SevenNet-0 (machine-learned potential) run on cubic Mn2O3 (manganese(III) oxide) (Ia-3, no. 206) (remark: without LO-TO splitting) finished: highest optical phonon frequency at Γ = 490 cm^-1
PET-OMat-S (machine-learned potential) run on Y3Co2Zn (P4/mmm) (remark: without LO-TO splitting) finished: highest optical phonon frequency at Γ = 182 cm^-1
optB88-vdW run on cubic TlCaO3 (Pm-3m, no. 221) (remark: without LO-TO splitting) finished: highest optical phonon frequency at Γ = 661 cm^-1
rVV10 run on monoclinic C4H6N2Te3 (P21/c, no. 14) (remark: without LO-TO splitting) finished: highest optical phonon frequency at Γ = 3096 cm^-1